Calculated properties

H2Cu3O2F4 in P21/c, #14, O-site S, 1 in every 8 substituted
functional: MACE-MPA-0 (machine-learned potential)
remark: not the ground state
substitutional energy: 2.55 eV

(100)-oriented Sr2HfS4 surface in Pbam, #55, 18.2 Å thick film
functional: HSE12s+SOC
calculated smallest direct gap: 2.462 eV

Sr2Rh4Sn3Bi in P-4m2, #115, neutral Sn vacancy (5-fold site), 30-atom supercell, elemental reference states
functional: DFT (r2SCAN)
defect formation energy: 3.31 eV

(10-10)-oriented Ba7Sr4Ca surface in P-3m1, #164, 5.8 Å thick film
functional: DFT (PBEsol)
calculated band gap: 0.00 eV